Calculated properties

With PBEsol on HSE06 geometries, we obtain for the (H_i–V_Al) defect complex in wurtzite aluminum nitride in P63mc (charge 0, spin 1, about Cs symmetry, nucleus: Al with 4 N at 1.87 to 1.89 Å, 1.87 Å from the atom with the most spin, mean of 2 alike, the lower in isotropic coupling's size of 2 such) (remark: the isotropic part lacks core polarization) an isotropic ²⁷Al hyperfine coupling a of -10.7 MHz and an axial ²⁷Al hyperfine coupling b (A∥ = a + 2b) of 0.33 MHz.
With r2SCAN+rVV10, we obtain for the removal of one surface atom as GaF3(g) on GaN (0001) face bearing H2O on one in four first-layer Ga atoms and OH on all the others, once it has adsorbed 7.6 HF/nm² (cell area 1.05 nm²) (remark: not checked against measurements; a rebuilt layer, which a real surface needn't reach; an upper bound; the polar slab has an unscreened field; the starting surface has a lower form) a removal energy (at the easiest site found, with any ligands taken from the surface) of 3.45 eV.
With DD-PBE0 on HSE06 geometries, we obtain for the (V_Si–Se_Si) defect complex in diamond cubic silicon (charge +1, spin 1/2, about Cs symmetry, nucleus: Si with 4 Si at 2.36 Å, 3.81 Å from the atom with the most spin) (remark: the isotropic part lacks core polarization) an isotropic ²⁹Si hyperfine coupling a of -22.7 MHz and an axial ²⁹Si hyperfine coupling b (A∥ = a + 2b) of -4.73 MHz.
Calculations on the gas-phase dissociative ionization e⁻ + SF5Br → SF5⁺ + Br + 2 e⁻ with r2SCAN-D4//ωB97X-D3(BJ) (remark: not checked against measurements) yield a thermochemical threshold energy at 0 K of 11.62 eV.
Calculations on a C atom (bonded to H and 2 C, and to Ru of the surface; one of 4 alike) of intact adsorbed benzotriazole on bare Ru(0001) (coverage 0.99 per nm²) with r2SCAN ΔSCF on r2SCAN+rVV10 geometries (remark: its lab check passed, but had no case like this) yield a core-level C 1s binding energy (from the Fermi level, calibrated to one measured line) of 284.27 eV.
With optB86b-vdW, we obtain for a stack of α-In2Se3-type Ga2Se3 (fourfold side down), α-In2Se3-type Ga2Se3 (fourfold side down) and α-In2Se3-type Ga2Se3 (fourfold side up) (bottom to top) in AbBcA BcCaB CbAaC stacking (stacking listed bottom to top, anions in uppercase) (remark: not checked against measurements; rough, as the gap is nearly or fully closed) an interlayer binding energy (per interface) of 20.34 meV/Å², an electrostatic potential step (vacuum above minus below) of -825.2 mV and an out-of-plane 2D polarization (positive upward) of -7.306 pC/m.
With optB88-vdW//r2SCAN+rVV10, we obtain for MoO2Cl2 adsorbed on a full inhibitor layer of butanal (bound by butanal → C4H7O* + H*; 3.8 per nm²), less one molecule per cell, on clean C54-TiSi2(001) surface (supercell area of 1.57 nm²) (remark: not checked against measurements; includes a rearrangement of the surface; the slab has a lower form) a molecular adsorption energy (negative if bound) of -3.14 eV.
Calculations on substitutional Mn at a lattice site 4.6 Å below the stepped Ir(211) surface with RPBE on rescaled rev-vdW-DF2 geometries (remark: the same calculation in rev-vdW-DF2 missed its lab check on pure metals) yield a substitution energy (Mn taken from a free Mn atom, Ir returned to solid Ir) of -3.86 eV.
Calculations on one Pt atom on free-standing monolayer 1H-MoTe2 with two Te vacancies, one in each face and as close as they can be (where it lands) with r2SCAN+rVV10 (remark: this method missed its lab check) yield a distance from the sheet's mid-plane of 2.02 Å.
With ωB97M-V/SMD//B3LYP-D4, we obtain for the initial intermediate in aqueous-phase Ga–N bond breaking by HF2⁻ in the Ga(OH)2(H2O)–NHGa(OH)2(H2O) cluster model of GaN (3 further explicit waters, etchant at 1 mol/L, a path on which the metal first binds the new group; at this point: with the bond whole and a new group other than water on the metal) a Ga-N Wiberg bond order (bond to the leaving group) of 0.54, an intrinsic atomic orbital charge on the central Ga of 1.39 e, an intrinsic atomic orbital charge on the leaving N of -0.96 e and a Ga-F Wiberg bond order (new bond) of 0.54.
Calculations on a vacancy of In in bixbyite In2O3 in Ia-3 (on the In site with 6 O neighbours at a mean 2.19 Å, net spin 2 μB at charge +1 and 1 μB at charge 0) with HISS (remark: the same atoms are lower as another defect; such values missed their lab check) yield a vertical emission energy if radiative (electron capture at charge +1) of 0.91 eV and a vertical photoionization energy (electron release from charge 0) of 3.37 eV.
Calculations on an O atom (neighbours Zn at 2.05 Å (which has 4 O), Zn at 2.05 Å (4 O), Zn at 2.13 Å (3 O), In at 2.16 Å (5 O); 1.91 Å from the defect) at an O vacancy (charge 0; the missing O was bonded to 1 In and 3 Zn; nearest metals Zn at 1.4 Å, Zn at 1.8 Å, In at 2.0 Å, Zn at 2.5 Å and Zn at 3.1 Å) in amorphous indium zinc oxide with an atomic In:Zn ratio of 1:3 (spectrum broadened by 1 eV, photon energies calibrated using the experimental ZnO peak) with r2SCAN with half a core hole (remark: not checked against measurements; a learned potential made the glass; the structure isn't a minimum in HSE06) yield a peak cross-section of the O K-edge absorption (1st of 3 peaks) of 1.29 Mb, a peak cross-section of the O K-edge absorption (2nd of 3 peaks) of 0.82 Mb and a peak cross-section of the O K-edge absorption (3rd of 3 peaks) of 0.52 Mb.
With rev-vdW-DF2, we obtain for a single Bi adatom on monolayer MoS2 (not reacted with the substrate) (remark: the same calculation in r2SCAN+rVV10 missed its lab check) a binding energy against the free atom (positive if bound) of 0.42 eV.
With HSE06 on r2SCAN geometries, we obtain for an O atom (bonded to 2 In and 1 Zn at 1.94 to 2.08 Å) in amorphous InGaZnO4 of low density (4.75 g/cm³) (defect-free, quenched sample 8) (remark: such values missed their lab check; a learned potential made the glass) a quadrupole coupling C_Q of ¹⁷O of 5.14 MHz.
Calculations on the gas-phase dissociative ionization e⁻ + RuCpCl → RuCp + Cl⁺ + 2 e⁻ with PBE0-D3(BJ)//ωB97X-D3(BJ) (remark: not checked against measurements) yield a thermochemical threshold energy at 0 K of 17.86 eV.
With rev-vdW-DF2, we obtain for the elementary step Mo(C2H5)F4* + H* → MoF4* + C2H6* on Mo(110) a Mo-C distance in the transition state (breaking bond) of 2.29 Å, a C-H distance in the transition state (forming bond) of 1.47 Å, a magnitude of the transition state's imaginary frequency (rigid slab) of 876 cm-1, a net Bader charge on the adsorbate in the transition state of -1.50 e and a zero-point correction to the forward barrier of 0.04 eV.
Calculations on interstitial oxygen in the asymmetric (-5 -3 4)/(-3 2 1) boundary with 31° misorientation in θ-phase CuAl2 (site no. 46 of 88 in order of increasing energy from a machine-learning potential, 0.91 solutes per nm²) with PBEsol + Landauer transport (remark: the same calculation in r2SCAN missed its lab check on pure metals' clean boundaries) yield a specific resistance added to the clean boundary's of 0.083 fΩ m², a specific resistance of 1.01 fΩ m², a mean electron reflection probability (incident from the (-5 -3 4) grain) of 50.6 %, a mean electron reflection probability (incident from the (-3 2 1) grain) of 49.0 % and a Landauer conductance per area of 0.4913 ×10¹⁵ S/m².
With r2SCAN meta-GGA, we obtain for cubic gallium arsenide in F-43m (uniaxial deformation normal to the (110) planes, Poisson effect suppressed) a distance between the Ga-As neighbours that the load stretches most (at 0% tensile strain) of 2.455 Å, a distance between the Ga-As neighbours that the load stretches most (at 1.2% tensile strain) of 2.470 Å, a distance between the Ga-As neighbours that the load stretches most (at 3% tensile strain) of 2.493 Å, a distance between the Ga-As neighbours that the load stretches most (at 6% tensile strain) of 2.535 Å, a distance between the Ga-As neighbours that the load stretches most (at 9% tensile strain) of 2.579 Å and a distance between the Ga-As neighbours that the load stretches most (at 12% tensile strain) of 2.627 Å.
Calculations on the In_Ti defect in macedonite (PTO) with DD-RSH-CAM (remark: this method missed its lab check on levels) yield a zero phonon line (electron capture at charge 0) of 3.42 eV, a relaxation energy (electron capture at charge 0) of 0.89 eV, a mean phonon energy (electron capture at charge 0) of 46 meV, a lower bound on the Huang Rhys factor (electron capture at charge 0) of 19.2, a classical barrier to nonradiative capture (electron capture at charge 0) of 1.80 eV and an emission peak if radiative (electron capture at charge 0) of 2.53 eV.
With r2SCAN meta-GGA, we obtain for wz-GaN with a cation-site Yb concentration of 33.3% (σ = 0, single SQS configuration, Ga32Yb16N48) (remark: not checked against measurements) a lattice constant a of 3.377 Å and a lattice constant c of 5.284 Å.
Calculations on the reaction MoCl5 → MoCl4* + Cl* at a full inhibitor layer of benzenethiol (bound by PhSH → C6H5S* + ½ H2; 2.8 per nm²), less one molecule per cell, on bare (100) face of TiN (1.78 nm² supercell, gas pressure 10 Pa) with transition-state theory on optB88-vdW//r2SCAN+rVV10 (remark: not checked against measurements; an unconfirmed saddle; the inhibitors move aside, over an unknown barrier; the product can fall back, so it assumes a further step that takes 1 s; with estimated vibrations) yield a log10 of the net rate per site in s⁻¹, ignoring competing reactions (250 °C) of -6.4, a log10 of the net rate per site in s⁻¹, ignoring competing reactions (400 °C) of -4.9 and a log10 of the net rate per site in s⁻¹, ignoring competing reactions (550 °C) of -3.9.
Calculations on interstitial F next to interstitial O in 4H-SiC in P63mc (in its lowest form at each charge) with r2SCAN meta-GGA (remark: not checked against measurements) yield a transition level above valence band (+1/-1) of 0.64 eV, a pressure coefficient of the transition level's height above the valence band (+1/-1) of -1 meV/GPa and a pressure coefficient of the transition level's depth below the conduction band (+1/-1) of 3 meV/GPa.
With PBEsol on r2SCAN+rVV10 geometries, we obtain for a tetragonal P4mm BaTiO3(001) slab between two TiC(001) contacts held at the same potential (17 cation planes thick, ending in BaO, rock-salt TiC strained to fit the film, abrupt single-domain model) (remark: not checked against measurements; the electrode is strained by up to 8.2%; carriers spilled into the film in r2SCAN+rVV10, so barriers and fields reflect a pinned band edge, not the interface) an out-of-plane electric field in the film (negative if it opposes the polarization) of 0.7 MV/cm.
Calculations on Y-substituted Al0.75Sc0.25N in the layered hexagonal phase, kept flat, with Y at 8.33% cation-site occupancy (on a wurtzite-phase (0001) template at +3% epitaxial strain, single quasirandom Al32Sc12Y4N48 supercell) with DFT (PBEsol) (remark: not checked against measurements) yield a lattice constant a of 3.388 Å and a lattice constant c of 4.407 Å.
Calculations on the reaction OH* + phenol → OPh* + H2O on amorphous SiO2 with a methylated surface, used as a model of SiOCH, having 2.8 Si-CH3 and 1.4 OH per square nanometer (supercell area of 1.45 nm²) with ωB97M-V//r2SCAN+rVV10 with a CCSD(T) cluster correction (remark: not checked against measurements; one patch of a glass that a learned potential made; the slab may have a lower form) yield a reaction energy (from the separated reactants to the adsorbed products) of -0.68 eV, a reaction energy (from the separated reactants to the separated products) of -0.40 eV and a desorption energy of the gaseous product of 0.28 eV.
With HSE06-D3(BJ)//r2SCAN+rVV10, we obtain for the reaction N-[C2H6ClSi]* + Ru(EtCp)2 → N-Ru(EtCp)* + [C2H6ClSi]EtCp (Ru(EtCp)2 = bis(ethylcyclopentadienyl)ruthenium) at a full inhibitor layer of dichlorodimethylsilane (bound by SiMe2Cl2 + H* → SiC2H6Cl* + HCl; 2.6 per nm²) on amorphous Si3N4 with 4.3 NH2 and 4.3 NH per nm² (1.16 nm² cell) (remark: not checked against measurements; from a constrained structure, not a true saddle; its edge-sharing tetrahedra may be unusually reactive; one patch of a glass that a learned potential made; the slab has a lower form) a transition-state energy (relative to the separated reactants) of 5.53 eV and an activation barrier (from the adsorbed state) of 6.42 eV.
With r2SCAN-D4//ωB97X-D3(BJ), we obtain for the gas-phase dissociation CuCp(OH) → CuCp + OH (remark: not checked against measurements; the double hybrid and the other functionals disagree) a bond dissociation energy at 0 K of 3.42 eV.
With r2SCAN meta-GGA, we obtain for Cu diffusion via vacancies in cubic cobalt disilicide in Fm-3m (substitutional on the Co site, paired with V_Co) a Bader charge of Cu (at the transition state) of -0.77 e, a magnetic moment of Cu (at the transition state) of 0.0 μB, a relaxation volume (at the transition state) of 5.7 Å³ and a shortest Cu-Si distance (at the transition state) of 2.36 Å.
Calculations on Ca-doped BaTiO3 perovskite (4 Ca replacing Ba per 8 f.u.) (one quasi-random cell, stress-free, space group Pmm2, pseudocubic axes a ≤ b ≤ c, single domain at 0 K and fixed strain) with DFT-LDA (remark: the same calculation in r2SCAN+rVV10 missed its lab check; the perovskite cell's tilts and polarity may come from its cation order; a very soft mode makes the permittivity uncertain along one axis; the cell is polar, so this may be a frozen ferroelectric's response) yield a mean static permittivity of 154, a static permittivity along a of 122, a static permittivity along b of 310 and a static permittivity along c of 31.0.
Calculations on the reaction O-[C3H9Si]* + HfI4 → O-HfI3* + [C3H9Si]I at a full inhibitor layer of (dimethylamino)trimethylsilane (bound by SiMe3(NMe2) + H* → SiC3H9* + C2H7N; 2.5 per nm²) on amorphous HfO2 with 6.7 OH per 100 Å² of surface (1.19 nm² supercell, gas pressure 10 Pa) with transition-state theory on optB88-vdW//r2SCAN+rVV10 (remark: not checked against measurements; from a constrained structure, not a true saddle; one patch of a glass that a learned potential made; with estimated vibrations) yield a log10 of the net rate per site in s⁻¹, ignoring competing reactions (150 °C) of -1.2, a log10 of the net rate per site in s⁻¹, ignoring competing reactions (250 °C) of -1.4 and a log10 of the net rate per site in s⁻¹, ignoring competing reactions (350 °C) of -1.5.
Calculations on an In atom (bonded to 5 O; 2.74 Å from the defect) at interstitial H (charge -1; as H on metal; nearest metals Ga at 1.6 Å, In at 2.7 Å, Zn at 2.8 Å, In at 3.1 Å and Ga at 3.5 Å) in a-InGaZnO (In:Ga:Zn = 2:2:1) with HSE06 on r2SCAN geometries (remark: such values missed their lab check, which had only other elements; a learned potential made the glass; usually not the lowest form at this charge; includes a lasting rearrangement of the glass) yield a quadrupole coupling C_Q of ¹¹⁵In of 225 MHz.
With r2SCAN meta-GGA, we obtain for cleavage on the (110) plane of AuAl2 in Fm-3m (fluorite-type structure, cut between atomic planes 2.12 Å apart, with Au and Al outermost on both sides) a density of broken bonds of 31.4 per nm² and a longitudinal elastic stiffness along the plane's normal of 183 GPa.